According to TASK, an O interstitial near the Al2SiO5/GaN(0001) interface (1.3 Å into a-Al2SiO5, interface 2 = N-face (000-1) GaN in contact with Al2SiO5, 2 Al + 1 Si bonding in the +2 charge state, 3 Al bonding in the -2 charge state) (remark: one site in one model; a metastable level in HSE06; the defect moves or rebonds away from this site; its depth differs with its charge; the same calculation in HSE06 missed its lab check) has a trap energy ET − EV for the 0/-1 transition, with respect to the GaN valence band of 2.00 eV.